{"formula": "NbW2CN2", "sg": "P3m1, no. 156", "xc": "PBEsol", "lattice parameter a [Å]": 2.901, "lattice constant c [Å]": 8.552, "ρ_calc [g/cm^3]": 13.34, "mean nearest-neighbour (NN) spacing [Å]": 2.173}
{"formula": "Al2PSb", "sg": "R3m, no. 160", "case": "under 4 GPa pressure", "xc": "r2SCAN", "lattice parameter a [Å]": 4.040, "lattice constant c [Å]": 19.94, "ρ_calc [g/cm^3]": 3.654, "mean nearest-neighbour (NN) spacing [Å]": 2.414, "shortest Sb–X distance (X in the first shell) [Å]": 2.552, "largest Sb–ligand distance in the first coordination shell [Å]": 2.611}
{"formula": "CuIn2Sn2", "sg": "C2/c, no. 15", "case": "biaxially strained by -0.5% in the (100) plane", "xc": "PBEsol", "lattice parameter a [Å]": 6.426, "unit cell dimension b [Å]": 11.44, "lattice constant c [Å]": 6.189, "ρ_calc [g/cm^3]": 7.753, "mean nearest-neighbour (NN) spacing [Å]": 2.703, "shortest Sn–X distance (X in the first shell) [Å]": 2.687}
{"formula": "Pt4SiGe3", "sg": "Pm, no. 6", "case": "biaxially strained by +2% in the (100) plane", "xc": "r2SCAN", "lattice parameter a [Å]": 5.634, "unit cell dimension b [Å]": 3.745, "lattice constant c [Å]": 6.223, "ρ_calc [g/cm^3]": 12.98, "mean nearest-neighbour (NN) spacing [Å]": 2.462, "shortest Pt–X distance (X in the first shell) [Å]": 2.388}